Computed values

When single-layer CuAlP2Se6 with the CuInP2S6 structure (upward dipole, relaxed starting from a polar structure) is calculated with PBEsol (remark: the same calculation in r2SCAN+rVV10 missed its lab check; another form is lower than the polar one), the mobile-cation height above the midplane is 1.080 Å.